crystal & symmetry & system & theory & result \\
\hline
gold titanium fluoride Au$_2$TiF$_6$ & P$\bar{3}$1m & - & LDA & conduction-band effective mass 0.77 m_0 \\
C$_3$H$_9$ISn & P2$_1$/m & at 3 gigapascals & r2SCAN & theoretical direct gap E$_g$,dir 3.982 eV \\